Calculated properties

Q: What does r²SCAN give for CaBeP (space group P6_3/mmc, no. 194)?
A: The V/N is 17 Å3/atom.

Task: estimate the r2SCAN+SOC result for Na3RhH6 (space group Pnma, no. 62).
Answer: valence-band spin splitting Δ_v 0.00 meV, valence-band spin-splitting strength α_v 0.00 eV Å, magnitude of the conduction-band spin splitting 0.00 meV and linear spin-splitting coefficient of the conduction band 0.00 eV Å